Computed values

Compound  Symmetry  Case  Functional  Volume [Å³ per atom]
triclinic Rb2PbHfSe4  No. 2  atomic ordering with P-1 symmetry  DFT (PBEsol)  29
rhombohedral In6AlP3As4  No. 160  -  DFT (PBEsol)  21
monoclinic Y4OTe5  No. 12  -  MACE-MPA-0 (machine-learned potential)  38
InGaAsSb  P4/mmm  at 1 GPa  DFT (r2SCAN)  23